| Compound | Symmetry | Functional | Remark | CoTeBr–CrTeBr mixing energy (C2/m endmembers as reference) [meV atom⁻¹] |
|---|---|---|---|---|
| CrCoTe2Br2 | P-1 | optB88-vdW | doubtful: it includes the strain energy of another functional's geometry | 25.32 |